Simulation summary

optB88-vdW run on YGe2InTe5 (space group P3m1), -2% biaxial strain in the (0001) plane finished: energy relative to the unstrained cell = 5.982 meV/atom, mean in-plane stress, positive in tension = -1.600 GPa
PET-OMAD-S (machine-learned potential) run on RbCuTe (space group P4/nmm), +0.5% biaxial strain in the (001) plane finished: energy relative to the unstrained cell = 0.250 meV/atom, mean in-plane stress, positive in tension = 0.274 GPa